Simulation summary

r²SCAN predicts that AlAgGe2O6 [#15] has a K/G of 2.38, a longitudinal wave velocity of 4.41 km/s, a shear-wave speed c_s of 2.29 km/s, a v_m of 2.56 km/s, a Debye temperature (Θ_D) of 318 K and a κ_min of 0.87 W/m·K.
r²SCAN gives V2Al5Ge5 [Cmcm] (remark: metallic, and in good metals electrons carry most of the heat) a K/G of 1.46, a longitudinal wave velocity of 6.30 km/s, a shear-wave speed c_s of 3.77 km/s, a v_m of 4.17 km/s, a Debye temperature (Θ_D) of 489 K and a κ_min of 1.2 W/m·K.
r²SCAN gives Pb2PdEu [#63] (remark: metallic, and in good metals electrons carry most of the heat) a K/G of 2.88, a longitudinal wave velocity of 2.78 km/s, a shear-wave speed c_s of 1.36 km/s, a v_m of 1.52 km/s, a Debye temperature (Θ_D) of 153 K and a κ_min of 0.35 W/m·K.
r²SCAN predicts that Pd5Pt5Zn2 [C2/m] (remark: metallic, and in good metals electrons carry most of the heat) has a K/G of 3.56, a longitudinal wave velocity of 4.34 km/s, a shear-wave speed c_s of 1.96 km/s, a v_m of 2.21 km/s, a Debye temperature (Θ_D) of 268 K and a κ_min of 0.76 W/m·K.
r²SCAN+rVV10 predicts that Ba5P9 [#43] (remark: metallic, and in good metals electrons carry most of the heat) has a K/G of 2.13, a longitudinal wave velocity of 4.11 km/s, a shear-wave speed c_s of 2.21 km/s, a v_m of 2.47 km/s, a Debye temperature (Θ_D) of 244 K and a κ_min of 0.52 W/m·K.
r²SCAN predicts that GaTa5Ge2 [#140] (remark: metallic, and in good metals electrons carry most of the heat) has a K/G of 1.68, a longitudinal wave velocity of 5.20 km/s, a shear-wave speed c_s of 2.99 km/s, a v_m of 3.33 km/s, a Debye temperature (Θ_D) of 388 K and a κ_min of 0.96 W/m·K.
r²SCAN predicts that SrCa6Ag2 [C2/m] (remark: metallic, and in good metals electrons carry most of the heat) has a K/G of 2.94, a longitudinal wave velocity of 3.31 km/s, a shear-wave speed c_s of 1.60 km/s, a v_m of 1.80 km/s, a Debye temperature (Θ_D) of 161 K and a κ_min of 0.33 W/m·K.
r²SCAN gives Pt6NiSc [#123] (remark: metallic, and in good metals electrons carry most of the heat) a K/G of 2.47, a longitudinal wave velocity of 4.46 km/s, a shear-wave speed c_s of 2.29 km/s, a v_m of 2.56 km/s, a Debye temperature (Θ_D) of 309 K and a κ_min of 0.82 W/m·K.
r²SCAN predicts that Y6C3Te [#11] (remark: metallic, and in good metals electrons carry most of the heat) has a K/G of 1.79, a longitudinal wave velocity of 5.02 km/s, a shear-wave speed c_s of 2.84 km/s, a v_m of 3.16 km/s, a Debye temperature (Θ_D) of 335 K and a κ_min of 0.76 W/m·K.
r²SCAN gives Pr3WO9B [#173] a K/G of 2.23, a longitudinal wave velocity of 5.52 km/s, a shear-wave speed c_s of 2.93 km/s, a v_m of 3.27 km/s, a Debye temperature (Θ_D) of 411 K and a κ_min of 1.1 W/m·K.
r²SCAN+rVV10 predicts that PuK2Cl6 [#2] has a K/G of 5.03, a longitudinal wave velocity of 2.33 km/s, a shear-wave speed c_s of 0.92 km/s, a v_m of 1.05 km/s, a Debye temperature (Θ_D) of 101 K and a κ_min of 0.25 W/m·K.
r²SCAN+rVV10 gives NiTa2S4 [#164] (remark: metallic, and in good metals electrons carry most of the heat) a K/G of 1.67, a longitudinal wave velocity of 4.14 km/s, a shear-wave speed c_s of 2.39 km/s, a v_m of 2.65 km/s, a Debye temperature (Θ_D) of 310 K and a κ_min of 0.77 W/m·K.
r²SCAN+U predicts that PtNiCa2O6 [#14] (remark: metallic, and in good metals electrons carry most of the heat) has a K/G of 2.56, a longitudinal wave velocity of 5.86 km/s, a shear-wave speed c_s of 2.97 km/s, a v_m of 3.33 km/s, a Debye temperature (Θ_D) of 442 K and a κ_min of 1.3 W/m·K.
r²SCAN predicts that RhNi6Mo2 [#12] (remark: metallic, and in good metals electrons carry most of the heat) has a K/G of 2.47, a longitudinal wave velocity of 6.23 km/s, a shear-wave speed c_s of 3.19 km/s, a v_m of 3.58 km/s, a Debye temperature (Θ_D) of 467 K and a κ_min of 1.4 W/m·K.
r²SCAN predicts that GaIrZr [#189] (remark: metallic, and in good metals electrons carry most of the heat) has a K/G of 2.87, a longitudinal wave velocity of 4.79 km/s, a shear-wave speed c_s of 2.34 km/s, a v_m of 2.62 km/s, a Debye temperature (Θ_D) of 303 K and a κ_min of 0.79 W/m·K.
r²SCAN+rVV10 predicts that AuPb2I7 [#2] has a K/G of 1.91, a longitudinal wave velocity of 2.14 km/s, a shear-wave speed c_s of 1.19 km/s, a v_m of 1.32 km/s, a Debye temperature (Θ_D) of 117 K and a κ_min of 0.22 W/m·K.
r²SCAN predicts that Ga2Mn2Sc2C [#12] (remark: metallic, and in good metals electrons carry most of the heat) has a K/G of 1.37, a longitudinal wave velocity of 5.83 km/s, a shear-wave speed c_s of 3.55 km/s, a v_m of 3.92 km/s, a Debye temperature (Θ_D) of 467 K and a κ_min of 1.2 W/m·K.
r²SCAN gives Mg5LaCa4 [#123] (remark: metallic, and in good metals electrons carry most of the heat) a K/G of 1.75, a longitudinal wave velocity of 4.69 km/s, a shear-wave speed c_s of 2.67 km/s, a v_m of 2.97 km/s, a Debye temperature (Θ_D) of 280 K and a κ_min of 0.56 W/m·K.
r²SCAN+rVV10 predicts that Ta2CSe2 [#164] (remark: metallic, and in good metals electrons carry most of the heat) has a K/G of 1.40, a longitudinal wave velocity of 3.74 km/s, a shear-wave speed c_s of 2.26 km/s, a v_m of 2.50 km/s, a Debye temperature (Θ_D) of 288 K and a κ_min of 0.69 W/m·K.
r²SCAN predicts that Ni2La2Si [#71] (remark: metallic, and in good metals electrons carry most of the heat) has a K/G of 3.30, a longitudinal wave velocity of 3.76 km/s, a shear-wave speed c_s of 1.75 km/s, a v_m of 1.97 km/s, a Debye temperature (Θ_D) of 216 K and a κ_min of 0.55 W/m·K.
r²SCAN gives HfTe [#62] (remark: metallic, and in good metals electrons carry most of the heat) a K/G of 1.81, a longitudinal wave velocity of 3.99 km/s, a shear-wave speed c_s of 2.25 km/s, a v_m of 2.50 km/s, a Debye temperature (Θ_D) of 259 K and a κ_min of 0.57 W/m·K.
r²SCAN gives Ru2SmCP [#63] (remark: metallic, and in good metals electrons carry most of the heat) a K/G of 2.27, a longitudinal wave velocity of 5.99 km/s, a shear-wave speed c_s of 3.16 km/s, a v_m of 3.53 km/s, a Debye temperature (Θ_D) of 427 K and a κ_min of 1.1 W/m·K.
r²SCAN gives LaYAg2Sn2 [P3m1] (remark: metallic, and in good metals electrons carry most of the heat) a K/G of 1.73, a longitudinal wave velocity of 4.14 km/s, a shear-wave speed c_s of 2.37 km/s, a v_m of 2.63 km/s, a Debye temperature (Θ_D) of 267 K and a κ_min of 0.57 W/m·K.
r²SCAN predicts that IrVTaTi [#216] (remark: metallic, and in good metals electrons carry most of the heat) has a K/G of 2.24, a longitudinal wave velocity of 5.17 km/s, a shear-wave speed c_s of 2.74 km/s, a v_m of 3.06 km/s, a Debye temperature (Θ_D) of 367 K and a κ_min of 0.96 W/m·K.